First-principles data

* CdHg$_{3}$I$_{3}$Br$_{5}$ (space group Pmm2): DFT (LDA) alloy formation enthalpy from the Pmm2 parent compounds CdHg$_{3}$I$_{8}$ and CdHg$_{3}$Br$_{8}$ 7.034 meV/atom